Computed values

compound & space group & case & method & remark & result \\
\hline
MnPdAl₂ & P4/mmm & - & TM & doubtful: it includes the strain energy of another functional's geometry & formation enthalpy -0.57 eV/atom \\
NaCdP & F4̄3m & - & r²SCAN & - & G_VRH 30.80 GPa; modulus of elasticity (Hill average) 76.94 GPa; elastic stiffness c11 97.74 GPa; elastic stiffness c12 27.71 GPa; elastic stiffness c44 28.28 GPa; ν_VRH 0.249 \\
KRhTe₂(112̄0) surface & R3m & 10.2 Å thick layer & MVS & - & VBM depth below vacuum 3.63 eV \\
Ba2MgUO6 & Fm-3m & In substituting for Mg, 1 in 4 & DSH & - & computed occupied-unoccupied gap 3.593 eV; net spin magnetisation per cell 1 μB; maximum site-projected spin moment 1.098 μB \\
CaPtZnAl₂ & I4mm & neutral vacant platinum site (Vac_Pt), supercell size: 25 atoms, reference: pure elements & r²SCAN & - & formation enthalpy 3.00 eV \\
Ti₂Co₃Ni₄Al₅ & P4mm & - & GGA-PBEsol & - & DOS within ~0.4 eV of EF 0.701 states/eV per atom \\
FeNiB & Pnma & - & GGA-PBEsol & - & DOS within ~0.4 eV of EF 0.632 states/eV per atom; spin polarization near the Fermi level -40.52 %; maximum site-projected spin moment 2.181 μB \\
Zr₆MnInBi & P6̄ & - & r²SCAN & - & DOS within ~0.4 eV of EF 1.013 states/eV per atom; formation energy referenced to the P6̄2m phases of Zr₆MnIn₂ and Zr₆MnBi₂ 31.06 meV per atom \\
Pt₇Ag₅ & P2/m & neutral platinum on the silver site (Pt_Ag) (next to 8 Ag and 4 Pt), periodic cell with 24 atoms & r2SCAN-L & - & DOS within ~0.4 eV of EF 0.900 states/eV per atom \\
SrNiSi2 & R3m & - & r2SCAN+rVV10 & - & formation enthalpy -0.52 eV/atom \\
LaCoNiP₂ & I4̄m2 & - & r²SCAN & - & DOS within ~0.2 eV of EF 0.423 states/eV per atom; spin polarization near the Fermi level 9.97 %; maximum site-projected spin moment 1.212 μB \\
Mg3MnN3 & Cmcm & neutral Mn vacancy, 28-atom cell & BEEF-vdW & - & net spin magnetisation per cell 1 μB; maximum site-projected spin moment 0.911 μB \\
Zr3TiTe8 & C2/m & neutral Te vacancy (site 1 of 4), 24-atom cell & HSE03 & - & DOS within ~0.4 eV of EF 0.279 states/eV per atom \\
rock-salt CaO & Fm-3m & Ir substituting for Ca, 1 in 16 & GGA-PBEsol & doubtful: differences from other cells or methods may come from unequal k-meshes, smearings or other settings & maximum site-projected spin moment 0.613 μB \\
Ba₂MgBi₂ & Cmc2₁ & - & r2SCAN+D4+SOC & - & average electron effective mass 0.11 mₑ \\
ZnHfN₂(112̄0) surface & R3̄m & 9.9 Å thick layer & GGA-PBEsol & - & CBM depth below vacuum 2.90 eV \\
ThCu₂P₂(112̄0) surface & P3̄m1 & 5.9 Å thick layer & HSE12s & doubtful: it includes the strain energy of another functional's geometry & surface formation energy 1.18 J m-2 \\
NbRuCoAg & Pmmm & - & optB88-vdW & - & DOS within ~0.4 eV of EF 0.784 states/eV per atom; spin polarization near the Fermi level -44.29 %; maximum site-projected spin moment 0.783 μB \\
Ta2NbVW2Mo2 & Cmcm & - & r²SCAN & - & formation enthalpy -0.09 eV/atom \\
GdZnPO & R-3m & (11-20) surface, 7.8 Å film & r²SCAN & - & VBM depth below vacuum 4.21 eV \\
Fe₄CoPdNi₂(100) surface & I4mm & 3.6 Å thick layer & GGA-PBEsol & - & surface formation energy 2.54 J m-2 \\
LaPtGe₃(100) surface & P2/m & 4.2 Å thick layer & r²SCAN & - & workfunction 3.61 eV \\
LaCoSb₂(100) surface & P4/nmm & 10.9 Å thick layer & r2SCAN+rVV10 & doubtful: it includes the strain energy of another functional's geometry & surface formation energy 1.14 J m-2 \\
SnHg₃S₄ & I4̄2m & - & r2SCAN+SOC & doubtful: it includes the strain energy of another functional's geometry & formation enthalpy -0.21 eV/atom \\